Compound, Symmetry, Method, Result
Ni-Zn-Al compound Ni2ZnAl2, P4/mbm, DFT (r2SCAN), interband ε2 (3 eV) 12; interband ε2 (5 eV) 9.1
Pd-Zn-Al compound Pd2ZnAl6, C2/m, DFT (r2SCAN), interband ε2 (0.5 eV) 125; interband ε2 (0.75 eV) 108; interband ε2 (1 eV) 88; interband ε2 (1.25 eV) 60; interband ε2 (1.5 eV) 40; interband ε2 (2 eV) 23
La-Ir-Pd compound La2IrPd, Amm2, DFT (r2SCAN), interband ε2 (0.5 eV) 28; interband ε2 (0.75 eV) 16; interband ε2 (1 eV) 15; interband ε2 (1.25 eV) 22; interband ε2 (1.5 eV) 24; interband ε2 (2 eV) 24
Hf-Co-Al compound HfCoAl3, Pnma, DFT (r2SCAN), interband ε2 (0.5 eV) 68; interband ε2 (0.75 eV) 38; interband ε2 (1 eV) 26; interband ε2 (1.25 eV) 17; interband ε2 (1.5 eV) 18; interband ε2 (2 eV) 17
Ti6MoPd, I4/mmm, DFT (r2SCAN), interband ε2 (3 eV) 17; interband ε2 (5 eV) 7.1
Au3Si, Pmmn, DFT (r2SCAN), interband ε2 (3 eV) 11; interband ε2 (5 eV) 5.1
Pt8As, I4/mmm, DFT (r2SCAN), interband ε2 (3 eV) 14; interband ε2 (5 eV) 5.6
Ba-Pd-In-Sn compound Ba2Pd3In4Sn, P-4m2, DFT (r2SCAN), interband ε2 (3 eV) 8.2; interband ε2 (5 eV) 4.8
K2Mo3As3 (potassium molybdenum arsenide), P-6m2, r2SCAN+rVV10, interband ε2 (3 eV) 9.2; interband ε2 (5 eV) 9.3
Mg3Rh4As, I4/mmm, DFT (r2SCAN), interband ε2 (0.5 eV) 24; interband ε2 (0.75 eV) 24; interband ε2 (1 eV) 27; interband ε2 (1.25 eV) 23; interband ε2 (1.5 eV) 23; interband ε2 (2 eV) 23
Y6GeSb3Se2, C2/m, r2SCAN+rVV10, interband ε2 (0.5 eV) 1.6; interband ε2 (0.75 eV) 0.50; interband ε2 (1 eV) 1.1; interband ε2 (1.25 eV) 8.6; interband ε2 (1.5 eV) 9.5; interband ε2 (2 eV) 11
Ti-Nb-Ir compound Ti4Nb4Ir, I4/mmm, DFT (r2SCAN), interband ε2 (3 eV) 19; interband ε2 (5 eV) 11
Sr2MgRh4P3, P-4m2, DFT (r2SCAN), interband ε2 (3 eV) 9.7; interband ε2 (5 eV) 5.1
Ca2RhAs2 (calcium rhodium arsenide), C2/m, DFT (r2SCAN), interband ε2 (0.5 eV) 26; interband ε2 (0.75 eV) 31; interband ε2 (1 eV) 17; interband ε2 (1.25 eV) 16; interband ε2 (1.5 eV) 15; interband ε2 (2 eV) 10
Pd4AuSn, C2/m, DFT (r2SCAN), interband ε2 (0.5 eV) 44; interband ε2 (0.75 eV) 42; interband ε2 (1 eV) 33; interband ε2 (1.25 eV) 27; interband ε2 (1.5 eV) 22; interband ε2 (2 eV) 16
Pd3Au2B (palladium gold boride), Immm, DFT (r2SCAN), interband ε2 (3 eV) 11; interband ε2 (5 eV) 5.4